HISS gives carbon in an interstitial position (C$_{i}$) in monoclinic HfO$_{2}$ (total magnetic moment 1 μB for q = -1 and 0 μB for q = -2, metastable configuration at q = -1) (remark: one charge is never the lowest (negative U); such values missed their lab check) a full width at half maximum of the emission band at 0 K for electron capture at charge -1 of 0.53 eV.